Compound, Space group, System, Theory, Remark, Result
YZr3N4, C2/m, -, DFT-r2SCAN, -, compression modulus 237 GPa
Zn2HfO4, C2/m, Al_i center, a hydrogen-like model (on r2SCAN's band mass), a hydrogen-like estimate, donor CTL below the CB minimum 0.02 eV
BaSr2V2O8, R-3m, -, DFT-r2SCAN, -, magnetic moment 0.00 Bohr magnetons per atom
Co2AlSi2, P-3m1, C_i center, DFT (LDA), -, Eb of one added C atom -2.40 eV; lattice volume expansion due to a single carbon interstitial 8.8 Å3; net cell magnetic moment change ΔM for one added C atom 0.00 Bohr magnetons